CrWCu2Al2 in P4mm by DFT-PBEsol → electronic DOS in a window of about ±0.4 eV centered on the Fermi energy 0.457 states/eV per atom, Γ-point frequency of the computational cell's topmost phonon branch 332.6 cm-1, E_mix (ref. CrCuAl and WCuAl, both P4/nmm) -0.143 meV/atom
Mn3GaC in Pm-3m by DFT (r2SCAN) → electronic DOS in a window of about ±0.4 eV centered on the Fermi energy 0.490 states/eV per atom, degree of spin polarisation around E_F -32.70 %, Γ-point frequency of the computational cell's topmost phonon branch 660.9 cm-1, maximum spin magnetic moment on a single atom 3.145 μ_B; vs lab value: ordered moment = 1.8 μB (cubic, for Mn, 4.2 K)
CoPt2Cu in C2/m by HSE12 → electronic DOS in a window of about ±0.4 eV centered on the Fermi energy 0.319 states/eV per atom, degree of spin polarisation around E_F -18.00 %, maximum spin magnetic moment on a single atom 2.433 μ_B
Ba3Mn2S6 in I4/mmm by hybrid DFT (HSE06) → electronic DOS in a window of about ±0.4 eV centered on the Fermi energy 0.261 states/eV per atom, degree of spin polarisation around E_F 64.67 %, maximum spin magnetic moment on a single atom 4.091 μ_B
Nb6C2ON3 in Cm, (001) biaxial strain, ε = +1.2% by hybrid DFT (HSE06) → electronic DOS in a window of about ±0.4 eV centered on the Fermi energy 0.118 states/eV per atom, strain energy per atom 5.877 meV/atom, ⟨σ_∥⟩ (tension positive) 6.783 GPa
Y3PSe2 in C2/m by N12 → electronic DOS in a window of about ±0.4 eV centered on the Fermi energy 0.399 states/eV per atom
Ni3PdZn4As4 in P-43m by DFT (r2SCAN) → electronic DOS in a window of about ±0.4 eV centered on the Fermi energy 0.351 states/eV per atom, Γ-point frequency of the computational cell's topmost phonon branch 230.8 cm-1, E_mix (ref. NiZnAs and PdZnAs, both F-43m) -1.357 meV/atom
CuO in Pnma by r²SCAN+D3(BJ)+SOC → electronic DOS in a window of about ±0.4 eV centered on the Fermi energy 0.562 states/eV per atom
Ca2Bi3 in C2/m by BEEF-vdW → electronic DOS in a window of about ±0.4 eV centered on the Fermi energy 0.456 states/eV per atom
ScAl2 in P63/mmc by DFT (r2SCAN) → electronic DOS in a window of about ±0.4 eV centered on the Fermi energy 0.552 states/eV per atom
Pt2Cu5Ag in I4/mmm by DFT-PBEsol → electronic DOS in a window of about ±0.4 eV centered on the Fermi energy 0.427 states/eV per atom, polycrystalline shear modulus in the Voigt-Reuss-Hill approximation 59.17 GPa, Young's modulus E in the Hill approximation 160.8 GPa, Γ-point frequency of the computational cell's topmost phonon branch 257.7 cm-1, VRH Poisson's ratio 0.358, longitudinal wave speed c_L in a polycrystal 4.536 km s⁻¹
B7N6As in R3m by rSCAN → electronic DOS in a window of about ±0.4 eV centered on the Fermi energy 0.056 states/eV per atom